Relaxed structures from a DFT study of these cases:
- an O vacancy with added 2 F near the interface of monoclinic HfO2(001) on amorphous SiO2
- an O vacancy near the interface of monoclinic HfO2(001) on amorphous SiO2

They can include metastable forms and reference structures, such as a clean host or a free molecule. Learned potentials proposed many of the starting structures, and made any amorphous part.

A periodic cell (F2Hf50O177Si39, charge -2), relaxed in r2SCAN:
268
Lattice="11.4649 0 0 0.1224 11.5557 0 0 0 26.6217" pbc="T T T"
O 0.515 4.09 0.044
O 3.433 11.329 0.037
O 10.485 1.843 0.086
O 2.865 8.659 0.069
O 7.936 8.85 0.126
O 1.151 6.737 0.183
O 6.158 4.196 0.286
O 2.753 2.311 0.473
O 9.643 5.316 0.529
O 0.569 9.321 0.493
O 7.42 0.257 0.644
O 5.467 7.043 0.756
Hf 5.628 11.404 0.763
Hf 3.56 6.825 0.971
Hf 9.989 9.034 0.987
Hf 0.769 2.244 1.219
Hf 7.756 4.515 1.246
Hf 9.096 0.803 1.399
Hf 4.727 3.23 1.381
Hf 2.413 10.119 1.542
Hf 0.143 5.595 1.592
O 1.176 0.328 1.733
O 3.622 4.94 1.73
Hf 6.819 8.014 1.725
O 8.308 2.71 1.788
O 5.882 9.739 1.909
O 10.633 7.365 1.992
O 5.493 1.484 2.349
O 10.121 10.704 2.378
O 0.918 3.783 2.532
O 7.757 6.172 2.482
O 3.287 8.377 2.548
O 10.804 1.764 2.721
O 8.629 8.672 2.732
O 3.899 11.013 2.66
O 6.296 4.042 2.812
O 1.684 6.283 2.809
O 3.543 2.902 3.181
O 10.337 5.123 3.228
O 1.246 9.771 3.242
O 8.166 0.596 3.288
O 5.899 7.585 3.528
Hf 0.209 0.025 3.642
Hf 7.141 2.311 3.687
Hf 2.624 4.639 3.705
Hf 9.508 6.978 3.717
Hf 4.833 9.366 3.839
Hf 3.976 1.077 3.982
Hf 1.786 7.969 4.12
Hf 8.676 10.32 4.109
Hf 10.873 3.351 4.154
Hf 6.334 5.697 4.189
O 1.91 0.874 4.334
O 6.675 10.115 4.373
O 8.863 3.047 4.492
O 4.348 5.38 4.48
O 11.238 7.555 4.556
O 5.879 1.332 5.03
O 10.581 10.546 5.033
O 1.31 3.643 5.083
O 8.257 5.909 5.125
O 3.612 8.153 5.125
O 4.178 10.946 5.222
O 11.137 1.47 5.327
O 6.615 3.786 5.386
O 2.074 6.048 5.413
O 8.955 8.371 5.386
O 3.599 2.102 5.869
O 1.398 8.97 5.914
O 8.281 11.247 5.934
O 10.51 4.365 5.963
O 6.002 6.628 6.064
Hf 6.161 10.967 6.163
Hf 1.611 1.716 6.266
Hf 8.499 4.005 6.347
Hf 10.909 8.612 6.34
Hf 3.943 6.361 6.378
Hf 9.898 0.38 6.695
Hf 5.315 2.746 6.724
Hf 3.266 9.654 6.672
Hf 0.798 5.039 6.779
Hf 7.794 7.248 6.789
O 2.188 11.453 7.017
O 8.978 2.203 7.126
O 4.406 4.548 7.155
O 11.342 6.839 7.233
F 6.947 9.162 7.204
O 10.9 10.258 7.631
O 6.205 1.051 7.658
O 1.674 3.334 7.695
O 8.616 5.623 7.744
O 4.091 7.928 7.755
O 0.111 1.265 7.935
O 4.879 10.468 7.923
O 7.047 3.619 7.997
O 2.461 5.907 8.038
O 9.373 8.162 8.053
O 8.817 0.04 8.503
O 4.286 2.436 8.543
O 2.083 9.291 8.479
O 11.182 4.676 8.618
O 6.716 7.04 8.665
Hf 1.138 11.084 8.833
Hf 7.898 1.835 8.903
Hf 3.346 4.199 8.982
Hf 5.635 8.771 9.046
Hf 10.266 6.484 9.079
Hf 4.753 0.563 9.265
Hf 0.173 2.852 9.355
Hf 7.126 5.196 9.44
Hf 2.491 7.558 9.415
Hf 9.387 9.825 9.362
O 2.729 0.268 9.628
O 7.415 9.433 9.833
O 9.644 2.391 9.87
O 5.129 4.911 9.86
O 0.56 7.062 9.921
O 11.281 10.085 10.17
O 6.621 0.801 10.267
O 2.024 3.152 10.289
O 9.01 5.293 10.332
O 4.381 7.674 10.318
O 5.071 10.273 10.448
O 0.491 0.955 10.536
O 7.33 3.266 10.533
O 2.871 5.545 10.67
O 9.744 7.827 10.754
O 4.342 1.61 11.06
O 2.15 8.781 11.125
O 8.996 10.974 11.102
O 11.256 3.831 11.252
Hf 2.362 1.152 11.512
O 6.799 6.099 11.516
Hf 9.216 3.611 11.567
Hf 4.769 5.923 11.636
Hf 0.164 8.219 11.705
Hf 7.141 10.3 11.747
Hf 6.15 2.136 11.794
Hf 10.779 11.516 11.8
F 5.95 8.522 11.93
Hf 3.953 9.396 11.912
Hf 1.557 4.534 12.001
O 3.064 11.086 12.326
O 5.057 3.881 12.467
Hf 8.476 7.09 12.474
O 1.447 6.776 12.564
O 8.195 8.987 12.708
O 11.108 9.829 12.684
O 9.683 1.625 12.815
O 2.564 2.858 12.824
O 7.249 0.627 12.904
O 7.643 3.042 13.043
O 3.946 7.607 13.023
O 9.375 4.951 13.068
O 5.467 10.563 13.144
O 0.725 0.632 13.157
O 3.275 5.282 13.323
O 10.519 7.069 13.272
Si 4 3.189 13.519
O 4.817 1.662 13.598
Si 8.286 1.676 13.643
Si 2.678 6.777 13.607
O 0.489 4.71 13.673
Si 10.618 5.538 13.946
Si 5.013 0.127 14.249
O 1.614 9.777 14.277
O 8.039 6.861 14.434
Si 0.803 11.227 14.44
O 10.742 10.962 15.002
O 3.897 3.487 15.072
O 2.251 7.329 15.084
O 3.868 11.174 15.075
O 8.217 1.672 15.279
O 6.097 0.291 15.435
Si 1.623 8.756 15.543
O 10.408 5.326 15.556
O 8.955 9.057 15.656
O 1.413 0.327 15.767
Si 8.219 7.609 15.827
O 11.547 8.646 16.015
Si 10.35 9.757 16.016
Si 6.904 1.415 16.238
Si 2.859 11.117 16.311
O 6.037 2.785 16.464
Si 4.619 3.589 16.489
O 6.761 7.817 16.477
O 2.509 9.553 16.664
O 4.767 5.173 16.777
O 9.019 6.824 17.035
Si 10.26 5.797 17.087
O 3.555 2.967 17.531
O 10.257 10.391 17.492
O 3.35 0.307 17.602
O 0.158 6.526 17.579
O 7.221 0.806 17.711
O 4.557 7.725 17.692
Si 6.069 8.335 17.816
Si 4.205 6.155 17.938
O 6.316 9.923 17.866
O 2.629 5.976 18.151
O 10.036 4.642 18.254
Si 3.068 1.698 18.384
O 1.493 1.77 18.723
Si 7.04 11.102 18.709
Si 1.206 6.364 18.785
Si 10.075 10.613 19.063
O 6.631 7.746 19.235
O 4.997 5.668 19.262
O 8.476 10.698 19.368
O 10.747 0.399 19.478
O 1.342 7.733 19.615
O 3.968 1.729 19.711
Si 10.718 4.389 19.733
O 0.661 5.195 19.763
Si 0.394 1.491 19.884
O 10.762 9.399 19.897
O 5.961 11.4 19.875
O 11.023 2.848 20.075
Si 6.137 6.459 20.08
O 7.39 5.493 20.34
Si 0.738 8.934 20.486
O 1.832 10.143 20.45
Si 4.83 0.797 20.697
O 9.796 4.9 20.964
O 1.211 1.013 21.221
O 5.846 1.737 21.516
O 5.446 6.842 21.502
Si 8.324 5.052 21.585
Si 2.214 11.241 21.599
O 3.822 11.542 21.57
O 5.213 4.214 21.98
O 0.549 8.492 22.035
O 7.743 3.626 22.16
Si 6.241 3.027 22.387
Si 5.017 5.712 22.584
O 8.28 6.23 22.716
O 1.722 10.603 23.024
O 3.523 5.846 23.111
Si 0.732 9.336 23.408
O 6.054 2.503 23.91
O 5.993 5.83 23.865
O 10.756 9.83 23.919
Si 7.371 6.626 24.028
O 10.098 0.709 24.313
O 7.07 8.182 24.288
O 11.221 2.993 24.401
O 1.689 4.696 24.36
O 8.255 10.407 24.497
O 3.527 1.458 24.563
Si 3.197 5.199 24.579
O 1.313 8.401 24.582
O 10.684 5.505 24.747
Si 9.784 10.77 24.796
Si 4.798 2.452 24.915
O 4.13 3.914 24.923
Si 0.311 4.366 25.064
Si 11.076 1.613 25.191
O 8.132 6.033 25.328
Si 7.246 9.434 25.336
O 1.113 1.054 25.605
O 3.441 6.256 25.711
Si 9.681 6.231 25.786
O 5.917 10.217 25.75
Si 2.74 1.102 25.947
O 10.126 7.745 25.983
Si 1.364 8.223 26.19
O 5.202 1.856 26.376
O 9.962 10.772 26.405

A periodic cell (F2Hf50O177Si39, charge -1, net moment 1 μB), relaxed in r2SCAN:
268
Lattice="11.4649 0 0 0.1224 11.5557 0 0 0 26.6217" pbc="T T T"
O 0.518 4.09 0.049
O 10.481 1.842 0.098
O 2.869 8.659 0.067
O 7.932 8.854 0.097
O 3.438 11.333 0.067
O 1.165 6.738 0.205
O 6.149 4.184 0.289
O 2.762 2.311 0.498
O 9.64 5.304 0.53
O 0.578 9.317 0.508
O 7.437 0.279 0.596
O 5.462 7.049 0.697
Hf 5.662 11.424 0.697
Hf 3.56 6.808 0.94
Hf 9.984 9.02 0.983
Hf 0.766 2.246 1.223
Hf 7.753 4.507 1.239
Hf 9.105 0.793 1.401
Hf 4.725 3.22 1.386
Hf 2.392 10.113 1.535
Hf 0.128 5.598 1.597
O 3.622 4.934 1.746
Hf 6.823 7.997 1.668
O 1.179 0.326 1.756
O 8.306 2.702 1.804
O 5.876 9.751 1.883
O 10.624 7.36 2.001
O 5.467 1.466 2.352
O 10.128 10.699 2.389
O 0.917 3.781 2.542
O 7.741 6.18 2.452
O 3.28 8.371 2.538
O 10.806 1.758 2.735
O 8.607 8.676 2.695
O 3.867 10.991 2.726
O 6.296 4.031 2.812
O 1.669 6.283 2.831
O 3.545 2.881 3.216
O 10.33 5.122 3.24
O 8.11 0.56 3.26
O 1.263 9.765 3.276
O 5.852 7.586 3.449
Hf 0.204 0.017 3.655
Hf 7.156 2.313 3.677
Hf 2.621 4.644 3.71
Hf 9.488 6.975 3.744
Hf 4.827 9.369 3.722
Hf 3.954 1.074 4.003
Hf 1.771 7.949 4.139
Hf 8.67 10.292 4.092
Hf 10.877 3.362 4.164
Hf 6.324 5.717 4.167
O 1.937 0.818 4.378
O 8.873 3.017 4.501
O 4.337 5.381 4.484
O 11.228 7.605 4.532
O 6.63 10.019 4.477
O 5.867 1.297 5.02
O 10.544 10.572 5.034
O 1.332 3.643 5.096
O 8.219 5.862 5.092
O 3.668 8.266 5.13
O 11.165 1.474 5.337
O 8.853 8.496 5.307
O 4.34 10.762 5.302
O 6.611 3.756 5.374
O 2.087 6.088 5.418
O 3.612 2.052 5.894
O 1.373 8.932 5.941
O 8.264 11.321 5.908
O 10.52 4.375 5.968
O 5.999 6.643 6.024
Hf 6.247 11.095 6.214
Hf 1.603 1.742 6.29
Hf 8.498 4.018 6.349
Hf 10.797 8.557 6.335
Hf 3.968 6.371 6.375
Hf 9.912 0.393 6.705
Hf 5.317 2.787 6.734
Hf 3.11 9.647 6.72
Hf 0.801 5.064 6.809
Hf 7.853 7.26 6.757
O 2.152 11.442 7.014
O 8.991 2.218 7.137
F 6.856 9.167 7.107
O 4.407 4.56 7.152
O 11.407 6.853 7.299
O 6.219 1.079 7.64
O 10.882 10.26 7.633
O 1.685 3.338 7.708
O 4.06 7.978 7.719
O 8.632 5.607 7.764
O 4.909 10.476 7.844
O 0.107 1.276 7.941
O 7.04 3.626 7.993
O 9.352 8.181 8.047
O 2.49 5.906 8.053
O 8.798 0.05 8.488
O 2.054 9.306 8.51
O 4.307 2.447 8.551
O 11.193 4.681 8.632
O 6.719 7.051 8.65
Hf 7.921 1.862 8.918
Hf 1.094 11.101 8.866
Hf 3.351 4.208 9.007
Hf 5.636 8.767 9.028
Hf 10.264 6.491 9.089
Hf 4.729 0.564 9.274
Hf 0.177 2.867 9.377
Hf 7.135 5.217 9.442
Hf 2.47 7.544 9.44
Hf 9.391 9.835 9.363
O 2.71 0.29 9.611
O 7.402 9.47 9.794
O 9.651 2.398 9.878
O 5.133 4.916 9.857
O 0.559 7.032 9.968
O 6.605 0.822 10.242
O 11.28 10.095 10.184
O 2.031 3.159 10.3
O 4.371 7.667 10.29
O 9.016 5.308 10.352
O 5.031 10.278 10.403
O 0.481 0.961 10.546
O 7.339 3.277 10.535
O 2.871 5.553 10.68
O 9.742 7.854 10.739
O 4.335 1.602 11.056
O 2.143 8.773 11.134
O 8.992 10.99 11.092
O 11.259 3.831 11.265
Hf 2.352 1.162 11.526
O 6.797 6.107 11.515
Hf 9.215 3.618 11.585
Hf 4.771 5.921 11.644
Hf 0.157 8.214 11.73
Hf 7.144 10.309 11.735
Hf 6.147 2.143 11.791
Hf 10.772 11.52 11.824
F 5.95 8.539 11.866
Hf 3.951 9.398 11.898
Hf 1.556 4.545 12.024
O 3.055 11.083 12.305
O 5.051 3.879 12.461
Hf 8.473 7.089 12.476
O 1.455 6.781 12.589
O 8.184 8.991 12.69
O 11.085 9.827 12.693
O 9.678 1.632 12.819
O 2.564 2.862 12.832
O 7.247 0.632 12.889
O 7.634 3.043 13.044
O 3.965 7.605 13.004
O 9.37 4.946 13.085
O 5.465 10.567 13.118
O 0.73 0.635 13.16
O 3.286 5.287 13.33
O 10.516 7.061 13.259
Si 4.004 3.186 13.526
O 4.818 1.659 13.588
Si 8.278 1.679 13.647
Si 2.698 6.786 13.617
O 0.484 4.709 13.683
Si 10.614 5.538 13.959
Si 5.02 0.122 14.241
O 1.618 9.788 14.276
O 8.043 6.873 14.427
Si 0.817 11.242 14.456
O 10.757 10.973 15.013
O 3.903 3.482 15.076
O 2.285 7.349 15.089
O 3.876 11.163 15.062
O 8.216 1.67 15.278
O 6.108 0.283 15.42
Si 1.635 8.769 15.546
O 10.408 5.338 15.564
O 8.967 9.061 15.641
O 1.438 0.348 15.768
Si 8.222 7.619 15.826
O 0.092 8.644 16.003
Si 10.36 9.758 16.017
Si 6.904 1.406 16.242
Si 2.879 11.127 16.312
O 6.035 2.774 16.464
Si 4.623 3.587 16.497
O 6.76 7.827 16.461
O 2.514 9.569 16.668
O 4.776 5.172 16.775
O 9.016 6.833 17.034
Si 10.258 5.806 17.099
O 3.557 2.975 17.54
O 10.265 10.375 17.497
O 3.383 0.319 17.592
O 0.154 6.537 17.588
O 7.222 0.794 17.709
O 4.561 7.721 17.689
Si 6.072 8.329 17.811
Si 4.207 6.151 17.936
O 6.319 9.916 17.869
O 2.629 5.975 18.138
O 10.035 4.646 18.256
Si 3.08 1.699 18.389
O 1.505 1.749 18.725
Si 7.045 11.092 18.712
Si 1.212 6.361 18.786
Si 10.081 10.602 19.067
O 6.644 7.728 19.221
O 4.994 5.662 19.262
O 8.482 10.69 19.369
O 10.754 0.387 19.479
O 1.354 7.724 19.624
O 3.979 1.727 19.716
Si 10.726 4.381 19.73
O 0.669 5.186 19.758
Si 0.4 1.48 19.884
O 10.767 9.388 19.902
O 5.965 11.39 19.878
O 11.03 2.84 20.066
Si 6.146 6.447 20.071
O 7.395 5.476 20.337
Si 0.744 8.926 20.488
O 1.836 10.136 20.457
Si 4.836 0.786 20.7
O 9.806 4.888 20.966
O 1.212 1.007 21.227
O 5.853 1.72 21.525
O 5.461 6.833 21.498
Si 8.331 5.035 21.578
Si 2.218 11.236 21.602
O 3.826 11.537 21.575
O 5.221 4.202 21.981
O 0.554 8.483 22.04
O 7.752 3.61 22.161
Si 6.25 3.014 22.383
Si 5.024 5.702 22.573
O 8.284 6.209 22.717
O 1.727 10.598 23.032
O 3.526 5.831 23.095
Si 0.74 9.329 23.408
O 6.057 2.497 23.913
O 5.987 5.825 23.867
O 10.767 9.819 23.934
Si 7.371 6.615 24.015
O 10.111 0.703 24.322
O 7.079 8.177 24.261
O 11.218 2.988 24.41
O 1.684 4.687 24.351
O 8.267 10.411 24.482
O 3.523 1.447 24.577
Si 3.193 5.187 24.557
O 1.314 8.391 24.588
O 10.684 5.501 24.751
Si 9.794 10.765 24.797
Si 4.796 2.448 24.905
O 4.123 3.905 24.925
Si 0.311 4.362 25.065
Si 11.076 1.612 25.201
O 8.125 6.038 25.333
Si 7.253 9.43 25.297
O 1.114 1.065 25.642
O 3.428 6.242 25.694
O 5.925 10.22 25.714
Si 9.676 6.222 25.785
Si 2.744 1.105 25.965
O 10.133 7.732 25.995
Si 1.367 8.218 26.191
O 5.203 1.852 26.372
O 9.964 10.765 26.412

A periodic cell (F2Hf50O177Si39), relaxed in r2SCAN:
268
Lattice="11.4649 0 0 0.1224 11.5557 0 0 0 26.6217" pbc="T T T"
O 0.539 4.075 0.047
O 10.514 1.833 0.081
O 2.895 8.627 0.107
O 7.938 8.836 0.12
O 3.466 11.305 0.093
O 1.176 6.726 0.188
O 6.131 4.152 0.283
O 2.785 2.28 0.501
O 9.661 5.293 0.541
O 0.601 9.308 0.502
O 7.459 0.242 0.609
Hf 5.685 11.392 0.69
O 5.458 6.963 0.843
Hf 3.536 6.763 0.985
Hf 10.009 9.017 0.963
Hf 0.791 2.23 1.214
Hf 7.745 4.502 1.211
Hf 9.133 0.801 1.368
Hf 4.725 3.178 1.379
Hf 0.143 5.582 1.577
Hf 2.431 10.087 1.562
O 3.59 4.865 1.74
Hf 6.834 7.989 1.696
O 1.213 0.31 1.771
O 8.315 2.705 1.77
O 5.832 9.704 1.879
O 10.648 7.36 1.993
O 5.485 1.436 2.363
O 10.146 10.699 2.372
O 0.923 3.773 2.537
O 7.765 6.157 2.46
O 3.32 8.351 2.592
O 10.83 1.75 2.727
O 8.634 8.678 2.717
O 6.298 4.015 2.802
O 1.701 6.281 2.806
O 3.87 10.954 2.797
O 8.186 0.597 3.24
O 3.56 2.845 3.244
O 10.355 5.134 3.237
O 1.256 9.729 3.267
Hf 0.231 0.005 3.644
O 5.967 7.606 3.57
Hf 7.152 2.291 3.67
Hf 2.624 4.609 3.695
Hf 9.508 6.982 3.699
Hf 4.873 9.345 3.791
Hf 3.985 1.037 4.036
Hf 10.871 3.357 4.146
Hf 1.785 7.932 4.135
Hf 8.707 10.343 4.053
Hf 6.322 5.662 4.164
O 1.947 0.777 4.414
O 4.322 5.422 4.44
O 6.689 10.177 4.358
O 8.864 3.056 4.481
O 11.224 7.575 4.566
O 5.88 1.297 5.043
O 10.569 10.56 5.023
O 1.32 3.628 5.099
O 8.24 5.96 5.111
O 3.643 8.233 5.17
O 11.162 1.481 5.332
O 6.61 3.748 5.355
O 2.07 6.068 5.413
O 8.926 8.43 5.394
O 4.386 10.737 5.37
O 8.31 11.421 5.841
O 3.603 2.029 5.911
O 10.5 4.39 5.949
O 1.379 8.974 5.93
O 5.993 6.367 6.107
Hf 1.604 1.725 6.291
Hf 8.481 4.061 6.328
F 6.046 8.78 6.314
Hf 6.346 10.981 6.26
Hf 3.939 6.343 6.383
Hf 10.86 8.619 6.356
Hf 9.918 0.444 6.696
Hf 5.319 2.743 6.71
Hf 7.687 7.342 6.735
Hf 0.778 5.057 6.781
Hf 3.133 9.636 6.753
O 8.98 2.271 7.139
O 4.312 4.495 7.119
O 2.168 11.435 7.059
O 11.339 6.852 7.234
O 6.209 1.05 7.646
F 7.524 9.784 7.635
O 10.864 10.291 7.601
O 1.654 3.344 7.714
O 8.542 5.682 7.724
O 3.987 7.923 7.806
O 0.112 1.287 7.942
O 7.003 3.651 7.977
O 4.893 10.444 7.957
O 2.434 5.905 8.052
O 9.382 8.148 8.058
O 8.87 0.147 8.542
O 1.999 9.286 8.51
O 4.288 2.425 8.554
O 11.138 4.694 8.604
O 6.666 7.121 8.603
Hf 7.898 1.897 8.902
Hf 1.056 11.089 8.874
Hf 3.311 4.198 8.976
Hf 10.231 6.508 9.077
Hf 5.607 8.793 9.063
Hf 4.698 0.586 9.29
Hf 9.239 9.85 9.318
Hf 0.148 2.892 9.364
Hf 7.089 5.238 9.39
Hf 2.466 7.543 9.457
O 2.701 0.215 9.68
O 5.092 4.942 9.834
O 9.626 2.442 9.878
O 0.519 7.089 9.933
O 7.346 9.343 9.973
O 11.158 10.115 10.146
O 6.581 0.837 10.243
O 2.009 3.168 10.302
O 8.938 5.336 10.331
O 4.413 7.756 10.411
O 0.449 0.971 10.528
O 7.295 3.313 10.515
O 2.834 5.596 10.648
O 5.106 10.246 10.576
O 9.674 7.842 10.792
O 4.303 1.611 11.069
O 2.075 8.86 11.113
O 8.912 10.961 11.129
O 11.242 3.879 11.252
Hf 2.291 1.211 11.523
O 6.71 6.186 11.513
Hf 9.192 3.639 11.571
Hf 4.709 5.907 11.644
Hf 11.541 8.235 11.725
Hf 7.049 10.418 11.717
Hf 6.12 2.184 11.781
Hf 10.711 11.532 11.791
Hf 3.794 9.494 11.94
Hf 1.535 4.592 12.037
O 3.013 11.18 12.407
O 4.996 3.861 12.468
Hf 8.404 7.052 12.45
O 1.452 6.863 12.562
O 7.618 8.817 12.61
O 10.988 9.846 12.683
O 9.62 1.659 12.779
O 2.528 2.89 12.845
O 7.19 0.679 12.897
O 7.599 3.087 13.03
O 3.985 7.715 13.006
O 0.653 0.652 13.127
O 9.358 4.968 13.061
O 5.429 10.498 13.143
O 3.281 5.389 13.284
O 10.487 7.098 13.256
Si 3.986 3.112 13.539
O 4.773 1.609 13.606
Si 8.24 1.722 13.642
Si 2.698 6.878 13.594
O 0.466 4.78 13.67
Si 10.578 5.583 13.964
Si 5.005 0.068 14.268
O 1.572 9.814 14.254
O 8.071 6.856 14.427
Si 0.789 11.28 14.444
O 10.745 11.009 15.032
O 3.889 3.53 15.053
O 2.273 7.4 15.07
O 3.89 11.078 15.105
O 8.194 1.699 15.266
O 6.118 0.269 15.41
Si 1.578 8.795 15.534
O 10.375 5.343 15.558
O 8.925 9.1 15.567
O 1.462 0.405 15.708
Si 8.221 7.64 15.809
O 11.495 8.637 15.951
Si 10.318 9.77 16
Si 6.888 1.409 16.238
Si 2.849 11.137 16.32
O 6.002 2.767 16.435
Si 4.604 3.605 16.486
O 6.761 7.822 16.455
O 2.409 9.602 16.683
O 4.777 5.182 16.773
O 9.054 6.905 17.022
Si 10.261 5.836 17.093
O 3.531 2.985 17.512
O 10.219 10.337 17.495
O 3.358 0.332 17.59
O 0.185 6.532 17.551
O 7.215 0.806 17.702
O 4.565 7.734 17.685
Si 6.08 8.335 17.807
Si 4.217 6.163 17.941
O 6.333 9.922 17.851
O 2.643 5.98 18.148
O 10.016 4.687 18.254
Si 3.064 1.72 18.383
O 1.491 1.77 18.714
Si 7.037 11.102 18.709
Si 1.217 6.363 18.775
Si 10.065 10.6 19.067
O 6.651 7.74 19.22
O 5.014 5.673 19.26
O 10.751 0.388 19.437
O 8.469 10.709 19.378
O 1.337 7.733 19.606
O 3.976 1.755 19.7
Si 10.717 4.394 19.72
O 0.666 5.188 19.74
Si 0.381 1.488 19.864
O 10.754 9.397 19.914
O 5.94 11.398 19.855
O 11.002 2.845 20.035
Si 6.159 6.46 20.076
O 7.41 5.494 20.348
O 1.826 10.142 20.445
Si 0.738 8.929 20.483
Si 4.823 0.802 20.683
O 9.815 4.893 20.971
O 1.186 1.012 21.211
O 5.85 1.721 21.512
O 5.472 6.836 21.507
O 3.685 0.004 21.556
Si 8.342 5.032 21.584
Si 2.203 11.248 21.585
O 5.223 4.201 21.979
O 0.573 8.477 22.037
O 7.754 3.606 22.154
Si 6.252 3.011 22.374
Si 5.036 5.7 22.576
O 8.308 6.189 22.742
O 1.725 10.61 23.021
O 3.547 5.839 23.12
Si 0.763 9.325 23.401
O 6.065 2.486 23.905
O 6.001 5.802 23.873
O 10.785 9.792 23.94
Si 7.385 6.585 24.031
O 10.14 0.686 24.311
O 7.1 8.147 24.283
O 11.28 2.964 24.398
O 1.7 4.724 24.367
O 8.285 10.39 24.49
O 3.544 1.407 24.581
Si 3.221 5.183 24.576
O 1.361 8.403 24.589
O 10.679 5.466 24.753
Si 9.815 10.751 24.785
Si 4.809 2.422 24.901
O 4.117 3.872 24.928
Si 0.332 4.351 25.059
Si 11.116 1.59 25.184
Si 7.275 9.407 25.303
O 8.123 6.005 25.363
O 1.141 1.028 25.653
O 3.481 6.217 25.732
O 5.943 10.195 25.715
Si 9.683 6.201 25.788
Si 2.771 1.068 25.97
O 10.134 7.715 25.991
Si 1.398 8.213 26.189
O 5.22 1.815 26.369
O 9.983 10.759 26.403
